crystal  symmetry  case  functional  result
Y2Hg2In  P4/mbm, tetragonal  -  TPSS  electronic DOS in a window of about ±0.2 eV centered on the Fermi energy 0.623 states/eV per atom
Ru6Sn5P  Immm  -  DFT (PBEsol)  lowest zone-center optical phonon frequency (negative if imaginary) -86.70 cm-1
C11H20N2O3  P1, triclinic  at 4 GPa  SCAN0  computed minimum direct band gap 7.473 eV
MoPtAgAl  F-43m, cubic  -  DFT (PBEsol)  electronic DOS in a window of about ±0.2 eV centered on the Fermi energy 1.066 states/eV per atom; average Fermi velocity 2.239 10⁵ m/s; spin polarization near EF 27.18 %; maximum spin magnetic moment on a single atom 0.735 μB